Cd3Hf2SnO9 (cadmium hafnium tin oxide) (P3m1) | r²SCAN (remark: doubtful: it includes the strain energy of another functional's geometry) | ΔE_f -2.23 eV/atom
MgCd2Sn3O6 (P4mm) | r²SCAN (remark: doubtful: it includes the strain energy of another functional's geometry) | ΔE_f -1.29 eV/atom
Sr2MnGe2O8 (P4bm) | PBE+U | ΔE_f -2.42 eV/atom
Pb4IBr7 (Cm) | PBEsol | ΔE_f -0.99 eV/atom